We ran r2SCAN+rVV10 on an N atom (in C6H14NSi; bonded to 2 C and Si) of reacted SiH3(NiPr2) (split into C6H14NSi (on Pd) and 3 × H (on Pd)) on bare Pd(111) (coverage 0.95 per nm²) (remark: other products may be lower) and found that its smallest bonded N–C distance is 1.48 Å, its longest N–C bond is 1.49 Å, its bond distance R(N–Si) is 1.69 Å and its perpendicular height above the outermost heavy atom of the adsorbate-free substrate is 3.3 Å.